Simulation summary

Ba₂PCl(112̄0) surface (No. 166), 6.9 Å film by HSE06@PBE => calculated band gap 1.2 eV
chalcopyrite AgInS₂ by PBEsol => calculated band gap 0.3 eV; vs observed: band gap = 1.9 eV (chalcopyrite, direct, at unspecified low temperature, electroreflectance)